Simulation summary

compound  system  theory  remark  SiF2(OH) kinetic energy perpendicular to the surface at 10.3 fs [eV]  SiF2(OH) kinetic energy perpendicular to the surface at 19.3 fs [eV]  SiF2(OH) kinetic energy perpendicular to the surface at 31.3 fs [eV]  SiF2(OH) kinetic energy perpendicular to the surface at 44.8 fs [eV]  SiF2(OH) kinetic energy perpendicular to the surface at 62.8 fs [eV]  SiF2(OH) kinetic energy perpendicular to the surface at 91.3 fs [eV]
rearranged form of amorphous SiO2 with free OH, then modified (added HF: 5.5 per nm²)  recoil ejection of SiF2(OH) from the surface, kick along the outward normal to the group SiF2(OH) as a whole, which has 1 Si-O bond to the surface and whose Si lies 1.40 Å below the highest atom, 1.45 nm² cell at 0 K, one trajectory after a recoil of 14.24 eV  r2SCAN molecular dynamics  a learned potential made the glass  12.20  9.72  6.78  4.21  2.11  0.98